DFT results

Crystal & Space group & System & Theory & Remark & Result \\
\hline
Si(100)-(2×1) slab with one OH at the same end of every dimer in a row and one H at the opposite end & - & reacted hexafluoroacetylacetone (enol) (inserted into a surface Si-Si bond), areal coverage of 0.85 per square nanometer & r2SCAN on r2SCAN+rVV10 geometries & other products may be lower & vacuum-level shift upon adsorption (vs. the adsorbate-free surface) 0.73 eV \\
isolated neutral Li–Mn atom pair & - & lowest electronic state found, head-on collision, vs. center-of-mass energy & scalar-relativistic Hartree-Fock & not checked against measurements & r_min at 1 eV 2.202 Å; r_min at 3 eV 1.764 Å; r_min at 10 eV 1.239 Å; r_min at 30 eV 0.899 Å; r_min at 100 eV 0.627 Å; r_min at 300 eV 0.4197 Å \\
elementary step CH2CHCHCHO* + * → CH2CHCHCO* + H* on Rh(211) & - & - & RPBE//rev-vdW-DF2 & not checked against measurements & surface reaction energy ΔE, each adsorbate in its own cell 0.46 eV \\
the aqueous half-reaction [FeF4(H2O)2]⁻ + e⁻ ⇌ [FeF4(H2O)2]²⁻ & - & - & r2SCAN-D4/SMD//B3LYP-D4 with 12 explicit outer waters & the method's mean absolute error on like measurements is 0.30 V; a structure keeps a stray imaginary mode & standard electrode potential relative to the standard hydrogen electrode (SHE) -0.45 V \\
baddeleyite (ZrO2) & - & H_i–H_i, q = 0 & r2SCAN meta-GGA & such values missed their lab check & initial-state chemical shift of the oxygen 1s binding energy for one atom 2.1 Å from the centre of the defect, referenced to the perfect lattice 0.03 eV; ΔEB(O 1s) relative to the perfect crystal (initial state, mean of 3 atoms 2.2 Å from the defect centre) -0.06 eV; initial-state chemical shift of the oxygen 1s binding energy for one atom 2.3 Å from the centre of the defect, referenced to the perfect lattice 0.04 eV; initial-state chemical shift of the oxygen 1s binding energy for one atom 2.6 Å from the centre of the defect, referenced to the perfect lattice -0.01 eV; initial-state chemical shift of the oxygen 1s binding energy for one atom 2.9 Å from the centre of the defect, referenced to the perfect lattice 0.02 eV; initial-state chemical shift of the oxygen 1s binding energy for one atom 3.2 Å from the centre of the defect, referenced to the perfect lattice 0.02 eV \\
near-interfacial V_O defect with one F atom added, a-Al2O3 on a-InGaZnO4 & - & in the amorphous Al2O3, 1.2 Å away from interface 1 & r2SCAN meta-GGA & one site in one model; includes a wider rearrangement of the stack; not checked against measurements & dissociation energy for release of a free F atom, defect charge q = +1 in both initial and final states 6.13 eV \\
H adsorbed on clean InP(110), coverage 4.1 nm⁻² & - & reaction H(g) → H(surface), 1.47 nm² supercell & HSE06//r2SCAN+rVV10 & r2SCAN+rVV10 missed its lab check on metals & average reaction energy from zero to this coverage -2.47 eV \\
dissociative (e,2e) reaction of gas-phase SnFBr leading to neutral SnBr and the F⁺ ion & - & - & CCSD(T)//ωB97X-D3(BJ) & not checked against measurements & thermochemical threshold at 0 K 22.39 eV \\
amorphous Al2O3 with 7.2 OH/nm² & - & reaction [C5H7O2]* + MoCl5 → Cl* + [C5H7O2]MoCl4* at a full inhibitor layer of acetylacetone (enol) (bound by Hacac + OH* → C5H7O2* + H2O; 3.6 per nm²), less one molecule per cell,, surface cell area 1.11 nm² & rev-vdW-DF2//r2SCAN+rVV10 & not checked against measurements; one patch of a glass that a learned potential made; the slab has a lower form & E(adsorbed products) − E(separated reactants) 0.07 eV \\
second intermediate state on the reaction path for Si–Sn bond rupture by HF in water-solvated SiF3-SnH3 (cluster model for SiGeSn) & - & 3 further explicit waters, etchant at 1 mol/L, associative path; at this point: with the bond broken and a new group on the center & ωB97M-V/SMD//B3LYP-D4 & - & central Si atomic charge (IAO) 2.17 e; partial charge on the leaving tin from intrinsic atomic orbital analysis -0.09 e \\
alpha-GeTe & R3m & interstitial Li, with the pure elements as reservoirs & r2SCAN+rVV10 with HSE06 band edges & a lower state may be missing; not checked against measurements & ΔHf (EF = E_VBM + Eg/2) -0.46 eV; stable charge state q at midgap EF 1 e \\
amorphous Si3N4 with surface densities of 4.3 NH2 and 4.3 NH per nm² & - & reaction [C4H11N]* + MoCl5 → [C4H11N]·MoCl5 at a full inhibitor layer of butylamine (bound by BuNH2 → C4H11N*; 1.7 per nm²), less one molecule per cell,, surface cell area 1.16 nm² & r2SCAN+rVV10 & one patch of a glass that a learned potential made; the slab has a lower form & r‡(Mo–N) for the reacting atoms 2.59 Å; r‡(N–Si) for the reacting atoms 2.54 Å \\
AlHf & Cmcm, orthorhombic & 0.2 at.% Al-rich & r2SCAN + transition-state theory with r2SCAN vibrations & this method missed its lab check on diffusion in compounds; a lower path may exist & diffusion activation energy Q in the a direction at 300 °C for net transport of entire formula units (not tracer diffusion) 4.03 eV; common logarithm of the a-axis net-transport diffusivity (not the tracer value) of whole formula units in cm²/s at 100 °C -57.1; common logarithm of the a-axis net-transport diffusivity (not the tracer value) of whole formula units in cm²/s at 300 °C -38.3; common logarithm of the a-axis net-transport diffusivity (not the tracer value) of whole formula units in cm²/s at 400 °C -33.0; frequency factor D0 for net diffusion of complete formula units along [100], not tracer diffusion 0.001 cm²/s; ΔV* for diffusion of whole formula units ∥ a (net transport, not tracer) 1.03 atomic volumes \\
GaN (wurtzite), Gd content 16.7% of cation sites & - & film orientation (0001), -2% biaxial strain, Ga40Gd8N48 simulation cell, one quasi-random structure & r2SCAN+rVV10 & - & effective coordination number of Ga 4.0; mean bond distance of Ga to its bonded neighbours 1.944 Å; effective coordination number of Gd 4.0; mean bond distance of Gd to its bonded neighbours 2.227 Å; effective coordination number of N 3.7; mean bond distance of N to its bonded neighbours 1.961 Å \\
methylated amorphous SiO2 (a model of SiOCH), with 2.8 Si-CH3 and 1.4 OH per nm² & - & reaction O-H* + HfCp2Cl2 → O-Hf(C5H5)2Cl* + HCl (HfCp2Cl2 = dichlorobis(cyclopentadienyl)hafnium), 1.45 nm² cell, gas at 10 Pa & transition-state theory on HSE06-D3(BJ)//r2SCAN+rVV10 & r2SCAN+rVV10 missed its lab check on sticking probabilities; one patch of a glass that a learned potential made; the slab may have a lower form & base-10 logarithm of the per-site net rate in s⁻¹ at 150 °C, assuming no competing reactions 1.5; base-10 logarithm of the per-site net rate in s⁻¹ at 250 °C, assuming no competing reactions 0.7; base-10 logarithm of the per-site net rate in s⁻¹ at 350 °C, assuming no competing reactions 0.1; base-10 logarithm of the per-site net rate in s⁻¹ at 450 °C, assuming no competing reactions -0.2 \\
amorphous In-Ga-Zn-O (In:Ga:Zn = 3:2:1) & - & O atom (bonded to 2 In and 1 Ga; to 2 In and 2 Ga without the defect; 3.37 Å from the defect) at interstitial H (charge +1; as a hydroxyl; nearest metals Ga at 2.4 Å, Zn at 2.5 Å, Ga at 3.1 Å, In at 3.2 Å and Zn at 3.7 Å) & HSE06 on r2SCAN geometries & such values missed their lab check; a learned potential made the glass & ¹⁷O QCC (C_Q) 3.58 MHz \\